Computed values

- CH2C adsorbed on tetragonal MoSi2(110) with mixed Mo/Si termination: rev-vdW-DF2 net Bader charge on the adsorbate -1.67 e, work function change on adsorption (one adsorbate per 1.25 nm²) -0.02 eV, highest harmonic wavenumber of the adsorbate 3068 cm-1